PdAg (space group Pm-3m, no. 221) / sX-LDA / ⟨vF⟩ 13.75 10⁵ m/s
CaYPt₂ (space group P4/mmm, no. 123), +0.75% uniaxial deformation along [001] / MS0 (remark: doubtful) / ⟨vF⟩ 7.077 10⁵ m/s
Zr2CuSn (space group P4/mmm), on the lattice of Ti2CuSn / r2SCAN (remark: doubtful) / ⟨vF⟩ 3.628 10⁵ m/s
PtZn₂ (space group P-3m1, no. 164) / r2SCAN+rVV10+SOC (remark: doubtful) / ⟨vF⟩ 8.037 10⁵ m/s
Au2AgZn (space group P4/mmm) / PBEsol+SOC (remark: doubtful) / ⟨vF⟩ 10.39 10⁵ m/s
NiPt (space group Pm-3m, no. 221) / r2SCAN (remark: doubtful) / ⟨vF⟩ 3.238 10⁵ m/s
tetrataenite (NiFe), +1.5% (110) biaxial strain / vdW-DF2 (remark: doubtful) / ⟨vF⟩ 4.172 10⁵ m/s